First-principles data

neutral Zn atom interacting with a neutral In atom in vacuum, lowest state found, E(AB) − E(A) − E(B) by scalar-relativistic CCSD(T) (remark: not checked against measurements) -> interaction energy at a separation of 0.8 Å 420.7 eV, interaction energy at a separation of 0.9 Å 267.2 eV, interaction energy at a separation of 1 Å 169.8 eV, interaction energy at a separation of 1.1 Å 106.1 eV, interaction energy at a separation of 1.2 Å 67.00 eV, interaction energy at a separation of 1.3 Å 43.02 eV